PBEsol ΔSCF on r2SCAN+rVV10 geometries gives a surface Rh atom (bonded to H and 9 Rh, and to Cl of the adsorbate; 0.1 Å above the adsorbate-free surface's top heavy atom) beside the adsorbed product of the step SiH2Cl* → SiH2* + Cl* (earlier: SiH2Cl2 dissociates at its bond to Cl) on Rh(111) (clean surface) (coverage 1.01 per nm²) (remark: its lab check passed, but had no case like this; the product may have lower forms) an E_B(Rh 3d5/2) (E_F = 0, calibrated to one experimental line) of 306.87 eV and a Rh 3d5/2 relative binding energy (substrate line set to zero) of -0.35 eV.